Calculated properties

Formula & Symmetry & Case & Functional & Remark & Result \\
\hline
B2 potassium fluoride & - & (110) face, film 6.7 angstroms in thickness & DFT (LDA) & doubtful: it includes the strain energy of another functional's geometry & surface energy γ 0.45 J/m^2 \\
CaNi₅Al₇ & No. 44 & neutral Ca antisite on the Al site (next to 5 Al, 2 Ca and 5 Ni), 26-atom host supercell, chemical potentials taken from the elemental phases & hybrid DFT (HSE06) & doubtful: it includes the strain energy of another functional's geometry & defect formation enthalpy ΔH_f 2.86 eV \\
ZrTi₅C₆ & No. 12 & - & r²SCAN+SOC & - & calculated electronic band gap 0.00 eV \\
InGaS₂ & No. 140 & - & DFT-PBEsol & - & E_form -0.54 eV atom⁻¹ \\